Calculations on aluminium orthophosphate (C2, No. 5) with HSE yield a theoretical E_g (direct) of 7.48 eV and a theoretical band gap including spin-orbit coupling of 7.43 eV. Experimentally, AlPO4 (phase not stated) has an optical gap of 8.1 eV.
With HSE, we obtain for Br2 Er1 Se2 Tb1 (Pmm2, No. 25) (remark: 4f levels left out) a theoretical E_g (direct) of 3.15 eV.
Calculations on Br3 Cl3 K8 O1 (R-3m, No. 166) with HSE yield a theoretical E_g (direct) of 3.08 eV and a theoretical band gap including spin-orbit coupling of 3.08 eV.
Calculations on Br6 Ge1 K1 Np1 (P-31c, No. 163) with HSE yield a theoretical E_g (direct) of 3.76 eV.
Calculations on Br6 Fr2 Na1 Tb1 (Fm-3m, No. 225) with r2SCAN+rVV10 (remark: 4f levels left out) yield a theoretical E_g (direct) of 4.77 eV, a theoretical band gap including spin-orbit coupling of 4.62 eV and a theoretical E_g^dir (with SOC) of 4.62 eV.
Calculations on Ag2 Ca2 Ir1 O6 (C2/m, No. 12) with HSE yield a theoretical E_g (direct) of 1.34 eV.
With HSE, we obtain for Ba2 N1 O3 Pu1 (Immm, No. 71) a theoretical E_g (direct) of 2.78 eV.
With HSE, we obtain for Ce2 Cl2 F1 N1 (Ibam, No. 72) a theoretical E_g (direct) of 3.12 eV.
Calculations on CaBr2·2H2O (C2/m, No. 12) with r2SCAN+rVV10 yield a theoretical E_g (direct) of 5.23 eV.
Calculations on Ga1 P1 Se4 (P21/c, No. 14) with r2SCAN+rVV10 yield a theoretical E_g (direct) of 1.57 eV.
Calculations on Na2Li2NiTeO6 (C2) with HSE yield a theoretical E_g (direct) of 4.27 eV and a theoretical band gap including spin-orbit coupling of 4.22 eV.
Calculations on Ag2 Cl9 Pu1 Rb3 (C2/m, No. 12) with HSE yield a theoretical E_g (direct) of 0.61 eV.